Simulation summary

| crystal | case | method | remark | areal density of Hf(film)–W(electrode) contacts [per nm²] | minimum distance between Hf in the film and W in the electrode [Å] | average Hf(film)–W(electrode) contact distance [Å] |
|---|---|---|---|---|---|---|
| short-circuited W(110)/Hf0.5Zr0.5O2(001)/W(110) capacitor with a polar Pca2_1 film | 8 cation planes thick, ordered alloy, bcc W strained to fit the film, abrupt single-domain model, polarization counted from cubic fluorite, with Ta in place of the metal of the electrode's first plane at its top interface, polarized toward the top interface, at the interface that the polarization points away from | r2SCAN+rVV10 | not checked against measurements | 15.1 | 2.94 | 3.51 |